Computed values

Formula  System  Functional  Remark  Distance of the departing oxygen atom from the attacked titanium atom [Å]  Distance of the molecule's attacking hydrogen atom from the attacked titanium atom [Å]  H(attacking)–H(transferred) distance [Å]  Separation between the departing oxygen and the hydrogen being transferred [Å]
SrTiO3 with an amorphous structure  reaction Ti-O + H2 → Ti-H + H-O of one molecule with one Ti-O bond, at one 1.8 Å bond picked as typical, with the attacked Ti bonded to 4 O, and the leaving O to 1 Ti and 4 Sr at angles of 83°, 86°, 106° and 120° to the bond, with the molecule beside it, before it reacts  r2SCAN+rVV10  a learned potential made the glass  1.81  5.31  0.75  2.98